DFT results

According to DFT-r2SCAN, the (110) surface of ScZrP2 (P4/mmm) (7.9 Å film) has a theoretical E_gap of 0.00 eV.

According to HISS, a (1 0 0)-oriented surface of Ti5Ge (titanium germanide) (Cmmm) (thickness t = 3.9 Å) has a theoretical E_gap of 0.00 eV.

According to HSEsol, Cs2SeTe2 (Cmc2_1) has a theoretical E_gap of 1.22 eV.

According to PBE0@PBE, a (11-20)-oriented surface of K4HgP2 (potassium mercury phosphide) (R-3m) (thickness t = 5.6 Å) has a theoretical E_gap of 1.78 eV.

According to HISS, CrNi5 intermetallic (P-62m) has a theoretical E_gap of 0.00 eV.

According to HSE12+SOC, KNaHg2Br6 (potassium sodium mercury bromide) (R-3) has a theoretical E_gap of 3.43 eV.

According to DFT-HSE06, Cd2Hg2Zn4Se5S3 (Pm) has a theoretical E_gap of 1.12 eV.

At the DFT (LDA) level, Fr4CuBr3 (francium copper bromide) (Cmmm) shows a theoretical E_gap of 2.03 eV.